LaMn2P2 [I4/mmm] was studied in r²SCAN, where its permittivity at 633 nm (ε1) equals 9.1 and its permittivity at 633 nm (ε2) equals 14.
Within r2SCAN+rVV10, Hg2IBr [I4mm] is found to have a distance to the next valence band of 0.51 eV.